Computed values

crystal	case	functional	mean distance between bonded titanium and oxygen atoms [Å]	shortest intermolecular oxygen–nitrogen contact distance [Å]	shortest O···O contact between neighboring molecules [Å]	shortest N···N contact between neighboring molecules [Å]	shortest intermolecular titanium–oxygen contact distance [Å]
solid Ti(NO3)4	molecular crystal, space group P21/c, 4 formula units per primitive cell	rev-vdW-DF2	2.090	2.88	2.91	3.74	4.03